DFT results

At the DFT (PBEsol) level, Cr on the Co site (site 2 of 2) in B2 Co2 O5 (P-1) (1 in every 8 substituted) (remark: doubtful: two programs disagree under PBEsol) shows a maximum spin magnetic moment on a single atom of 2.477 Bohr magnetons.

At the r2SCAN meta-GGA level, I4 Mg1 V1 (P2/m) shows a maximum spin magnetic moment on a single atom of 2.558 Bohr magnetons.